Calculated properties

Ba₂Ni₃ [#164] | r2SCAN+rVV10 | average partial charge on barium by Bader partitioning 0.75 e | average partial charge on nickel by Bader partitioning -0.46 e
Sc₄GeSe₃ [#139] | r2SCAN | average partial charge on scandium by Bader partitioning 1.61 e | average partial charge on germanium by Bader partitioning -1.94 e | average partial charge on selenium by Bader partitioning -1.50 e
VPd6Cu5 [Cmmm] | r2SCAN | average partial charge on vanadium by Bader partitioning 1.31 e | average partial charge on palladium by Bader partitioning -0.38 e | average partial charge on copper by Bader partitioning 0.20 e
Y₆C₄Te [#63] | r2SCAN | average partial charge on yttrium by Bader partitioning 1.73 e | average partial charge on carbon by Bader partitioning -2.22 e | average partial charge on tellurium by Bader partitioning -1.50 e
WCr3 [Fm-3m] | r2SCAN | average partial charge on tungsten by Bader partitioning -0.72 e | average partial charge on chromium by Bader partitioning 0.24 e
NaTi₂SbO₆ [#99] | r2SCAN | average partial charge on sodium by Bader partitioning 0.90 e | average partial charge on titanium by Bader partitioning 2.28 e | average partial charge on antimony by Bader partitioning 2.01 e | average partial charge on oxygen by Bader partitioning -1.24 e
Pd6Au3Al [P21/m] | r2SCAN | average partial charge on palladium by Bader partitioning -0.27 e | average partial charge on gold by Bader partitioning -0.12 e | average partial charge on aluminum by Bader partitioning 1.97 e
Sr₂Pd₆AlSi [#12] | r2SCAN | average partial charge on strontium by Bader partitioning 1.44 e | average partial charge on palladium by Bader partitioning -0.88 e | average partial charge on aluminum by Bader partitioning 1.66 e | average partial charge on silicon by Bader partitioning 0.74 e